According to r2SCAN+rVV10, the (001) facet of TiMnSb (titanium manganese antimonide) (space group P4/nmm) (12.1 Å thin film) (remark: doubtful: it includes the strain energy of another functional's geometry) has a surface energy per unit area of 0.83 J/m².